{"compound": "NbVAsP", "space_group": "Imm2", "method": "GGA-PBE", "formation energy per atom [eV atom⁻¹]": -0.71}
{"compound": "GeSiO4", "space_group": "C222_1", "method": "r²SCAN", "volume [Å^3/atom]": 14.3}